crystal & symmetry & system & theory & result \\
\hline
Hf$_3$GaC & Cmcm, #63 & Mn$_{\mathrm{Hf}}$ (14-fold site), 5.56% Mn & HSE06 & electronic density of states near the Fermi level (within about 0.4 eV) 0.402 states/eV per atom; degree of spin polarisation around E$_F$ 1.50 %; net spin magnetisation per cell 3.12 μB; largest local spin magnetic moment μ$_{spin}$ 3.698 μB \\
Ba4CoNi3Ga8 & Cm & - & r²SCAN+rVV10 & electronic density of states near the Fermi level (within about 0.4 eV) 0.608 states/eV per atom \\